Simulation summary

* bcc iron [Im-3m], Ta_Fe: RPBE (remark: this method missed its lab check) isotropic principal value of the elastic dipole (positive if it expands the crystal) 8.8 eV
* amorphous Ga-Zn oxide (Ga:Zn = 5:1), O atom (neighbours Ga at 1.86 Å (which has 4 O), Ga at 1.89 Å (3 O), Ga at 2.15 Å (5 O); 3.18 Å from the defect) at an O vacancy holding one H (charge -1; as H on metal; the missing O was bonded to 3 Ga and 1 Zn; nearest metals Ga at 1.6 Å, Ga at 1.7 Å, Ga at 2.3 Å, Zn at 2.6 Å and Ga at 3.4 Å): HSE06 ΔSCF on r²SCAN geometries (remark: not checked against measurements; a learned potential made the glass; metals trap two of the electrons; without the cell's charged background, about 0.2 eV higher per unit of positive charge) core-level O 1s binding-energy shift (relative to its element's mean in the defect-free film) -0.92 eV
* bare Mo(110), band of the antisymmetric C-H stretch of CH3 bonded to Si (2 modes per cell) at the reacting site after the step SiHMe3 → SiMe3* + H*, 1.1 nm² cell: rev-vdW-DF2 (remark: such values missed their lab check in r2SCAN+rVV10; the product may have lower forms) harmonic wavenumber (intensity-weighted mean) 3004 cm-1
* gaseous RuF3(OH), name: trifluoro(hydroxo)ruthenium: binary-encounter-Bethe (BEB) theory on G0W0 levels//ωB97X-D3(BJ) (remark: not checked against measurements; a ground state's spin is unsure) electron-impact ionization rate coefficient (Maxwellian electrons, kT = 2 eV) 5.7e-17 m³/s, electron-impact ionization rate coefficient (Maxwellian electrons, kT = 3 eV) 7.7e-16 m³/s, electron-impact ionization rate coefficient (Maxwellian electrons, kT = 5 eV) 7.3e-15 m³/s, electron-impact ionization rate coefficient (Maxwellian electrons, kT = 10 eV) 5e-14 m³/s
* Si0.5Ge0.5(100) with OH bonded to each dimer's Si and H bonded to its Ge, alternating from side to side along the dimer row, band of the Ge-H stretch of GeH bonded to three Si (one mode per cell) at the reacting site after the step O-H* + MoO2Cl2 → O-MoO2Cl* + HCl, in-plane cell area of 1.2 nm²: r²SCAN+rVV10 (remark: not checked against measurements; one random arrangement of the alloy; the product may have lower forms) infrared intensity (per cell, field normal to the surface) 13 km/mol
* α-Ga2O3 (R-3c) with Ta on 3.12% of the Ga sites (1.3×10²¹ cm⁻³), periodic array of neutral dopants, at the undoped r2SCAN lattice, site symmetry 1, no spin-orbit coupling: LAK on r²SCAN geometries (remark: the same calculation in HSE06 missed its lab check; another form is close in energy, and other methods may prefer it) optical effective mass along c (undoped host with as many electrons in rigid bands) 0.455 m_e, optical effective mass perpendicular to c (undoped host with as many electrons in rigid bands) 0.430 m_e
* transition state for diffusion of O into the Si-terminated C49-TiSi2(021) surface, axes a < c < b, the most weakly bound atom of an adsorbed layer of 9.8 O atoms/nm² (8 per cell), with the others left on the surface, between its most stable site up to 2.37 Å deep and that 2.37 to 4.73 Å deep: rev-vdW-DF2 (remark: the real surface would probably be partly covered by its own adatoms; the layer reconstructs the surface, and other reconstructions may be lower; a whole plane shifted sideways, so it may depend on the slab's size) height of O above the clean surface's top atoms -3.49 Å, distance from O to the nearest Si 1.73 Å, distance from O to the nearest Ti 2.01 Å, distance from O to the nearest other O of the layer 4.28 Å, Bader charge of O -1.67 e
* near-interface oxygen vacancy in a-Hf0.5Zr0.5O2/a-SiO2, 0.3 Å into the amorphous Hf0.5Zr0.5O2 from interface 1, total charge +2, reaction: H in the O vacancy + H on a nearby anion → the vacancy + H2: r²SCAN + harmonic transition-state theory (remark: one path at one site in one model; may include a change elsewhere in the stack; more than one step, with one saddle converged; only H's modes are counted; no tunnelling; not checked against measurements) kinetic isotope effect on the forward rate, hydrogen over deuterium (at 125 °C) 2.6, kinetic isotope effect on the forward rate, hydrogen over deuterium (at 400 °C) 1.9, kinetic isotope effect on the reverse rate, hydrogen over deuterium (at 125 °C) 1.4, kinetic isotope effect on the reverse rate, hydrogen over deuterium (at 400 °C) 1.6
* platinum (Pt) [Fm-3m], vacant Pt lattice site at the 1/2⟨110⟩ 60° dislocation, 1/2⟨110⟩(111) slip system, dislocation line along ⟨110⟩, one defect every 8.3 Å along the dislocation: r²SCAN on PBEsol geometries (remark: this method missed its lab check in other metals) binding energy to the dislocation (positive if they attract) 0.08 eV
* molybdenum interstitial in amorphous MgSiO3, charge state +1, averaged over cells: DFT-r2SCAN (remark: a learned potential made the glass; an electronic state is unsure) Bader charge of Mo (at the transition state of migration) 0.97 e, net spin moment (at the transition state of migration) 4 μB, distance from Mo to its nearest atom (at the transition state of migration) 2.10 Å, strain energy of the glass (at the transition state of migration) 2.01 eV
* an extra Sn atom in amorphous Ru70Ta30, relaxed from the largest voids, mean over sites: RPBE on r²SCAN geometries (remark: the same calculation in r2SCAN missed its lab check; a learned potential made the glass; single hops understate the barrier to diffusion) barrier of the easiest single hop 1.68 eV
* 2H-aluminum nitride, S_N–Zr_Al pair, charge -1, spin 1/2, about C1 symmetry, nucleus: S with 3 Al at 2.18 to 2.19 Å and 1 Zr at 2.42 Å, part of the defect, 2.42 Å from the atom with the most spin: r²SCAN on HSE06 geometries (remark: the ground state is unsure; the isotropic part lacks core polarization) isotropic ³³S hyperfine coupling a -10.1 MHz, axial ³³S hyperfine coupling b (A∥ = a + 2b) -0.29 MHz
* reaction Ni(CH3CH(CH3)NCHCHNC(CH3)CH3)(iPr-dad)* → Ni(iPr-dad)* + CH3CH(CH3)NCHCHNC(CH3)CH3* on Ni(111), iPr-dad: 1,4-diisopropyl-1,4-diazabutadiene: optB88-vdW//rev-vdW-DF2 (remark: this method puts whole depositions too far uphill; close to its periodic image, so may depend on the cell's size) reaction energy (each species adsorbed separately) -0.07 eV
* hydroxylated m-HfO2(001) slab with 7.6 bridge-bonded OH per nm² of surface, Cl atom (bonded to Hf; one of 2 alike) of intact adsorbed HfCl4, adsorbed at an areal density of 0.95/nm²: r²SCAN on r²SCAN+rVV10 geometries (remark: partly dissociated, with a bond stretched by over 18%) Bader charge of Cl (ground state) -0.61 e, Bader charge of Cl (with the core hole, counting its charge) 0.09 e, adsorbate's gain of Bader electrons with the core hole (which overstates the charge transfer) 0.22, range of the initial-state Cl 2p3/2 shifts over the like atoms (highest less lowest) 0.19 eV
* (101)-oriented alpha-cristobalite SiO2 with 4.9 Q3 Si-OH surface sites per nm², band of the antisymmetric deformation of CH3 bonded to C (6 modes per cell) at the reacting site after the step O-H* + Hf(OEt)4 → O-Hf(OEt)3* + EtOH, in-plane cell area of 1.6 nm²: DFT-PBEsol (remark: such values missed their lab check in r2SCAN+rVV10; the product may have lower forms) harmonic wavenumber (intensity-weighted mean) 1411 cm-1
* clean α-Al2O3(0001), top Al atom (originally bonded to 3 O) carrying 1 CH3COO (the surface has 1 H on its O atoms), surface area of 1.37 nm² per cell: r²SCAN+rVV10 outward displacement of the Al atom 0.71 Å